Compound  Symmetry  Method  Result
Y2Si3  Imm2  r²SCAN-L  enthalpy of formation -0.62 eV atom⁻¹
K2AgAuH6  I4/mmm  DFT-PBEsol  hole conductivity effective mass (directional harmonic mean) 0.212 m_0; G<sub>VRH</sub> 16.09 GPa; Hill Young's modulus E<sub>H</sub> 38.58 GPa; second-order elastic constant C<sub>11</sub> 42.19 GPa; second-order elastic constant C<sub>12</sub> 8.92 GPa; second-order elastic constant C<sub>13</sub> 12.88 GPa